Computed values

- molybdenum (110) (clean starting surface, added bromine coverage 3.6 nm⁻²), recoil ejection of MoBr from the surface, collective kick of the MoBr unit (shared ligands in) along the surface normal, outward, 10 Mo–Mo and 2 Br–Mo bonds to the surface, Mo at −2.07 Å relative to the highest atom, 0.84 nm² cell, 0 K, one 9.744 eV trajectory: r²SCAN molecular dynamics sum of the sphere-projected local magnetic moments on the MoBr at 16.39 fs 0.00 Bohr magnetons, sum of the sphere-projected local magnetic moments on the MoBr at 34.19 fs 0.00 Bohr magnetons, sum of the sphere-projected local magnetic moments on the MoBr at 53.6 fs 2.41 Bohr magnetons, sum of the sphere-projected local magnetic moments on the MoBr at 75.13 fs 3.22 Bohr magnetons, sum of the sphere-projected local magnetic moments on the MoBr at 99.18 fs 3.51 Bohr magnetons, sum of the sphere-projected local magnetic moments on the MoBr at 130.12 fs 3.70 Bohr magnetons